- LuNi2Ge2 [I4/mmm, #139]: DFT (PBE) formation energy -0.62 eV/atom
- Ta4Rh3Co9 [P-6m2, #187]: DFT (PBE) computed gap between filled and empty bands at the mesh's k-points, which can be wider than the band gap (0 if under 0.1 eV) 0.00 eV
- In2PAs [R3m, #160]: hybrid DFT (HSE06) computed band gap 0.38 eV
- TiW [Cmmm, #65], -3% equibiaxial strain in (001): DFT (PBEsol) lowest optical phonon at the zone centre (negative if imaginary) 151.1 cm⁻¹
- CdMg3S4 [Amm2, #38]: PW91 computed smallest direct gap 2.492 eV
- BaCa2PbS [P4/mmm, #123]: WC formation energy -1.15 eV/atom
- ruthenium (Ru) [Im-3m, #229]: DFT (PBE) density of states within about 0.2 eV of the Fermi level 2.046 states/eV per atom
- Ba3GeO4 [Pm-3m, #221]: HSE06@PBE (remark: doubtful: differences from other cells or methods may come from unequal k-meshes, smearings or other settings) computed band gap 2.32 eV
- KMgScN2 [P-4m2, #115], uniaxial strain ∥ [001]: +0.8%: PBE+rVV10L energy relative to the unstrained cell 0.200 meV/atom, uniaxial stress, positive in tension 0.524 GPa
- In5ScN6 [Cm, #8]: mBJ hole mass (harmonic mean over directions) 0.531 m_e
- As3N5 [Imm2, #44], +2.4% equibiaxial strain in (100): DFT (r2SCAN) longest distance from As to its first shell of neighbours 1.888 Å, strain normal to the (100) plane -0.151 %
- TiTaAg2 [P4/mmm, #123]: DFT (PBE) density 10.61 g/cm³, mean distance to the nearest neighbour 2.855 Å, lattice constant a 2.855 Å, lattice constant c 8.540 Å, mean distance from the Ag site to its 12 nearest neighbours 2.911 Å
- SiGe2N4 [I-42d, #122], -1.5% equibiaxial strain in (001): WC energy relative to the unstrained cell 3.694 meV/atom, mean in-plane stress, positive in tension -3.561 GPa
- SnGeSi4N8 [Pm, #6], -1% equibiaxial strain in (001): DFT (PBE) longest distance from Ge to its first shell of neighbours 1.859 Å, strain normal to the (001) plane 0.689 %
- Bi2RuTiO6 [P4/mmm, #123]: DFT (PBEsol) density of states within about 0.2 eV of the Fermi level 0.466 states/eV per atom, spin polarisation near the Fermi level -13.52 %, largest spin moment on one atom 0.381 μB
- vanadium pentasulfide (V2S5) [Cmmm, #65], relaxed from Cmmm: PET-OMat-S (machine-learned potential) volume 22.0 Å³/atom